Calculated properties

[RPBE] Os2Ga5Si (space group Pnnm), (111) surface (remark: on (111), next to Os): RPBE dissociative adsorption energy of H2 (adjacent fragments) = -0.81 eV